NiMn2P (space group P4/nmm), non-spin-polarized / r2SCAN+rVV10 / E_form: 0.0 eV atom⁻¹
NiS2 (space group Pnnm) / r2SCAN meta-GGA / spin polarisation of the current along its most favourable direction: 0.0 % / maximum altermagnetic splitting ΔE_max: 0.00 eV / average altermagnetic (AM) splitting of opposite-spin bands: 0.000 eV / energy by which the lowest altermagnetic ordering is favored over its best non-AM competitor: -45.5 meV per magnetic atom
alpha-HC(NH2)2SnI3 (space group Amm2) / r2SCAN meta-GGA / magnetization M: 0.0 μB per atom
Fe2P2O7 (space group Pmn21) / r2SCAN+U / magnetization M: 0.0 μB per atom